HfLi2Se2S in Immm by r²SCAN -> magnitude of CQ(Hf) 716 MHz, Hf NQR frequency ν_NQR (highest line) 150 MHz, selenium electric field gradient (Vzz) -5.10 ×10²¹ V/m², asymmetry parameter of the electric field gradient at Se 0.27, sulfur electric field gradient (Vzz) 3.98 ×10²¹ V/m², asymmetry parameter of the electric field gradient at S 0.01
GaHf4C2As in P-6m2 by r²SCAN -> ⟨V_Bader⟩(Hf) 13.1 Å3, ⟨V_Bader⟩(Ga) 24.4 Å3, ⟨V_Bader⟩(C) 14.5 Å3, ⟨V_Bader⟩(As) 22.3 Å3